First-principles data

formula	space group	system	method	result
intermetallic Ca6ZnAl	C2/m	neutral interstitial Zn (Zn_i), supercell size: 32 atoms	GGA-PBEsol	DOS near E_F (about ±0.4 eV) 0.858 states/eV per atom
intermetallic HfMn2Al4	I4/mmm	-	r²SCAN	DOS near E_F (about ±0.4 eV) 0.447 states/eV per atom; near-E_F spin polarization -18.38 %; maximum atom-resolved spin moment 3.002 Bohr magnetons